{"compound": "amorphous In-Zn mixed oxide with a molar In-to-Zn ratio of 5:1", "system": "O atom (bonded to 4 In; 2.25 Å from the defect) at an O vacancy (charge 0; the missing O was bonded to 3 In; nearest metals In at 1.6 Å, In at 1.7 Å, In at 2.0 Å and In at 3.8 Å)", "method": "LAK on r2SCAN geometries", "remark": "such values missed their lab check; a learned potential made the glass", "quadrupole coupling C_Q of ¹⁷O [MHz]": -1.88}
{"compound": "amorphous In-Ga mixed oxide with a molar In-to-Ga ratio of 2:1", "system": "O atom (bonded to 3 In and 1 Ga; 2.39 Å from the defect) at an O vacancy (charge +2; the missing O was bonded to 2 In and 1 Ga; nearest metals Ga at 1.9 Å, In at 2.5 Å, In at 2.8 Å, In at 3.2 Å and In at 3.6 Å)", "method": "r²SCAN", "remark": "such values missed their lab check; a learned potential made the glass; includes a lasting rearrangement of the glass", "quadrupole coupling C_Q of ¹⁷O [MHz]": -3.41, "field-gradient asymmetry η": 0.71}
{"compound": "HfZrO4", "space_group": "Pc", "system": "Si on Hf's site, polar orthorhombic phase, Hf and Zr in alternate (001) planes, charge -1, C1 symmetry, atom: the defect's Si, with 3 O as neighbours", "method": "r²SCAN", "on-site force constant (stiffest axis, with all other atoms held) [eV/Å²]": 30.7, "on-site force constant (middle axis, with all other atoms held) [eV/Å²]": 25.7, "on-site force constant (softest axis, with all other atoms held) [eV/Å²]": 18.4}
{"compound": "decomposition of adsorbed SiH(CH3)3 to adsorbed SiH(CH3)2 and adsorbed CH3 on Ru(0001) with 11.8 preadsorbed F atoms per nm²", "system": "simulation cell of 1.02 nm² in the surface plane", "method": "rev-vdW-DF2", "remark": "this method missed its lab check on clean surfaces' barriers; only an estimate, as no saddle converged", "activation barrier from the adsorbed reactant [eV]": 1.84, "energy of the transition state relative to the gas-phase reactant [eV]": 0.94}
{"compound": "Zn-O bond cleavage in Zn(OH)(H2O)2-OIn(OH)2(H2O) (a cluster model for In, Ga, Zn or Sn oxides such as IGZO or ITO) by aqueous HCl", "system": "1 M pre-complexed etchant, +3 explicit H2O, new metal-ligand bond forms first", "method": "ωB97M-V/SMD//B3LYP-D4", "remark": "this method missed its lab check; the metal has fewer neighbors than in many solids, so may react far more easily than its film; the metal may hold too few waters; ωB97M-V's barriers on metals are below measured ones; forms with a further bridge, which can be much lower, were left out", "Gibbs energy barrier at 25 °C (largest rise from the reactants or any minimum reached first) [kJ/mol]": 41.3, "log10 of the Eyring rate per bond in s⁻¹ (25 °C, 1 mol/L of preassociated etchant)": 5.6}
{"compound": "α-cristobalite SiO2(101) with 4.9 single silanols per nm²", "system": "band of the rock of CH3 bonded to N (the 3rd highest in wavenumber of 4 such; 2 modes per cell) at the reacting site after the step Hf-O-H* + SiH(NMe2)3 → Hf-O-SiH(NMe2)2* + HNMe2 (earlier: HfCl4 binds at O-H and loses Cl as HCl, then H2O replaces the grafted group's Cl with OH, releasing HCl (three times)), 1.6 nm² cell", "method": "r2SCAN+rVV10", "remark": "such values missed their lab check in r2SCAN+rVV10; the product may have lower forms", "harmonic wavenumber of the band's lowest mode [cm-1]": 1166, "harmonic wavenumber of the band's highest mode [cm-1]": 1176}
{"compound": "initially bare amorphous HfO2 surface modified by 10.0 added HF per nm²", "system": "recoil ejection of HF from the surface, single trajectory, recoil energy 1.57 eV, whole HF group kicked along the outward surface normal, 1 F–Hf bond to the surface, group's F atom 1.84 Å below the topmost atom, 1.19 nm² cell, 0 K", "method": "r2SCAN molecular dynamics", "remark": "may be off, as the trajectory didn't conserve energy well; a learned potential made the glass", "magnetic moment within the HF's atomic spheres (at 13.3 fs) [μB]": 0.00, "magnetic moment within the HF's atomic spheres (at 28.3 fs) [μB]": 0.00, "magnetic moment within the HF's atomic spheres (at 44.8 fs) [μB]": 0.00, "magnetic moment within the HF's atomic spheres (at 65.8 fs) [μB]": 0.00, "magnetic moment within the HF's atomic spheres (at 92.8 fs) [μB]": 0.00, "magnetic moment within the HF's atomic spheres (at 125.8 fs) [μB]": 0.00}
{"compound": "an extra Rh atom in amorphous Zn2SiO4", "system": "charge +3, Fermi level at mid-gap, mean over cells' lowest sites", "method": "PBEsol on r2SCAN geometries", "remark": "not checked against measurements; a learned potential made the glass", "solution energy (against bulk Rh) [eV]": 2.16, "solution energy (against a free Rh atom) [eV]": -4.51}
{"compound": "the gas-phase ligand exchange Ga(CH3)2F + Al(CH3)3 → Ga(CH3)3 + Al(CH3)2F", "method": "PBE0-D3(BJ)//ωB97X-D3(BJ)", "remark": "not checked against measurements", "reaction enthalpy at 298 K [kJ/mol]": -68.3}
{"compound": "a-HfO2-coated a-Al2O3", "system": "O atom (bonded to 3 Al at 1.77 to 1.83 Å; 2.4 Å from the defect's centre; 3.8 Å into the amorphous Al2O3 from the interface) at an O vacancy (charge +2; 3.1 Å into the amorphous Al2O3 from the interface) in a stack", "method": "r2SCAN ΔSCF on HSE06 geometries", "remark": "atoms' shifts narrowly missed their lab check; one small model of the interface; atoms move off their sites; the defect has rebonded away from its first site", "core-level O 1s binding-energy shift (relative to the same atom without the defect) [eV]": 1.15}
{"compound": "4H-silicon carbide", "system": "complex of a F substitutional on C and a Sc substitutional on Si, 4H polytype, charge +2, on the C site with 4 Si at 1.88 to 1.90 Å and the Si site with 4 C at 1.88 to 1.89 Å, atom: Sc with 3 C at 2.08 to 2.14 Å and 1 F at 2.09 Å, part of the defect", "method": "HSE06 ΔSCF on r2SCAN geometries", "remark": "such values missed their lab check, which had only other elements", "core-level Sc 2p binding-energy shift (relative to Sc on Si's site at charge -1) [eV]": 2.04}
{"compound": "reaction Ti(N(CH3)2)3(Cp)* → Ti(CH3NCH2)(N(CH3)2)2(Cp)* + H* on Si-terminated C49-TiSi2(021) (axes a < c < b)", "method": "RPBE//rev-vdW-DF2", "remark": "the reactant is unbound in this method, so this means little", "activation barrier from the adsorbed reactant [eV]": 0.41}
{"compound": "cubic magnesium zinc selenide (MgZn7Se8)", "space_group": "#216", "system": "Bi substitutional on Mg, atomically ordered alloy", "method": "DD-RSH-CAM", "remark": "spin-orbit coupling matters here, and is left out", "transition level above valence band (+1/0) [eV]": 2.50, "transition level below conduction band (+1/0) [eV]": 0.71}
{"compound": "ZB indium phosphide", "system": "Sr substitutional on In, charge state -1", "method": "r²SCAN", "displacement of Sr from the lattice site [Å]": 0.01}
{"compound": "reaction Al(C2H5)(Cp)* → Al(Cp)* + C2H5* on Al/Ru-terminated RuAl(110)", "method": "harmonic transition-state theory on r2SCAN+rVV10//rev-vdW-DF2", "remark": "the same calculation in rev-vdW-DF2 missed its lab check on barriers; an adsorbate's ring lies on the surface, and has nearly left its metal; the slab's lower magnetic state isn't used", "log10 of the forward rate constant in s⁻¹ (200 °C)": 6.6, "log10 of the forward rate constant in s⁻¹ (300 °C)": 7.5, "log10 of the forward rate constant in s⁻¹ (400 °C)": 8.1, "log10 of the backward rate constant in s⁻¹ (300 °C, per site at unit coverages)": 9.3}
{"compound": "cubic boron nitride (BN)", "space_group": "#216", "system": "B-site vacancy, M_tot = 3 μ_B at q = 0, M_tot = 2 μ_B at q = -1", "method": "HSE", "remark": "such energies were too low in their lab check", "vertical emission energy if radiative (electron capture at charge 0) [eV]": 3.06, "vertical photoionization energy (electron release from charge -1) [eV]": 4.01, "vertical emission energy if radiative (hole capture at charge -1) [eV]": 1.78, "vertical photoionization energy (hole release from charge 0) [eV]": 2.73}